Calculated properties

Within HSE06, the (010) surface of HfSnGe2O8 in Cmmm (9.9 Å film) is found to have an ionization potential (IP) of 8.2 eV.